[LDA] HITeZr (space group R3m), sheet, 1 ML: cleavage energy = 0.24 J/m²
[r²SCAN+D3(BJ)] PdPS (space group Pbcn), sheet, 2 layers: cleavage energy = 0.56 J/m²
[r²SCAN+D3(BJ)] AlGaSe3 (space group C2/m), sheet, 1 ML: cleavage energy = 0.30 J/m²
[r²SCAN+D3(BJ)] Br2Cd (space group R-3m), sheet, 4L: cleavage energy = 0.21 J/m²